{"formula": "unsupported (111) nanosheet comprising 3 cationic layers of orthorhombic Pca21-HfO2", "case": "P ∥ c, F⁻(ads) on the P+ face and substitutional F_O on the P− face, 1 of each per 45 Å² cell", "xc": "r2SCAN+rVV10", "remark": "not checked against measurements", "surface energy σ (mean of both faces, relative to the crystal and free HF and H2O at 0 K) [J/m^2]": 1.12, "energy measured from bulk monoclinic (P21/c) and reservoirs of free HF and H2O at 0 K [meV per cation]": 568.8, "polymorph energy of the bulk from which the slab was cut, measured from the monoclinic (P21/c) bulk [meV per cation]": 44.8, "total-energy change from the pristine slab per charge pair introduced at the surfaces, with HF as reactant and H2O as product (negative = exothermic) [eV]": -3.128, "E_vac(P+ face) − E_vac(P− face) [eV]": 0.54, "ionisation energy change ΔIE from the bare film (bulk band-edge reference, two-face average) [eV]": 0.22}
{"formula": "unsupported (100) nanosheet comprising 6 cationic layers of orthorhombic Pca21-ZrO2", "case": "polar axis ∥ c, double-sided HCl adsorption at 2 per 26 Å² per face", "xc": "LDA on r2SCAN+rVV10 geometries", "remark": "not checked against measurements", "surface energy σ (mean of both faces, relative to the crystal and free HCl at 0 K) [J/m^2]": -0.42, "relative energy (references: bulk monoclinic P21/c and free HCl, 0 K) [meV per cation]": -72.2, "polymorph energy of the bulk from which the slab was cut, measured from the monoclinic (P21/c) bulk [meV per cation]": 40.1, "reaction energy per HCl taken up by the bare film (negative if exothermic) [eV]": -1.732}